Q: What does r2SCAN ΔSCF on r2SCAN+rVV10 geometries give for a surface Mo atom (bonded to 10 Mo, and to O of the adsorbate; 0.1 Å above the adsorbate-free surface's top heavy atom; one of 2 alike) beside the adsorbed product of the step MoO2Cl* → MoO2* + Cl* (earlier: MoO2Cl2 dissociates at its bond to Cl) on clean (110) surface of molybdenum (adsorbed at a surface density of 0.89 × 10¹⁴ per cm²) (remark: its lab check passed, but had no case like this; the product may have lower forms)?
A: The core-level Mo 3d5/2 binding energy (from the Fermi level, calibrated to one measured line) is 227.94 eV, the core-level Mo 3d5/2 binding-energy shift (relative to the substrate's own line) is 0.04 eV, the initial-state part of the Mo 3d5/2 shift (relative to the substrate's own line) is 0.20 eV and the final-state (screening) part of the Mo 3d5/2 shift (relative to the substrate's own line) is -0.16 eV.

Q: What does PBEsol ΔSCF on r2SCAN+rVV10 geometries give for a Mo atom (in C5MoO5; bonded to 5 C, and to 2 Pt of the surface) of the adsorbed product of the step Mo(CO)6 → Mo(CO)5* + CO* on clean (111) surface of platinum (adsorbed at a surface density of 0.94 × 10¹⁴ per cm²) (remark: its lab check passed, but had no case like this; the program warned about the relaxation's electronic state; its calibration, in a metal, may not carry over; the product may have lower forms; less sure for a transition metal in a compound)?
A: The core-level Mo 3d5/2 binding energy (from the Fermi level, calibrated to one measured line) is 227.63 eV.

Q: What does RPBE ΔSCF on r2SCAN+rVV10 geometries give for a Mo atom (bonded to 4 N, and to 3 Ru of the surface) of intact adsorbed Mo(NMe2)4 on clean (0001) surface of ruthenium (adsorbed at a surface density of 0.99 × 10¹⁴ per cm²) (remark: its lab check passed, but had no case like this; its calibration, in a metal, may not carry over; less sure for a transition metal in a compound)?
A: The core-level Mo 3d5/2 binding energy (from the Fermi level, calibrated to one measured line) is 228.72 eV.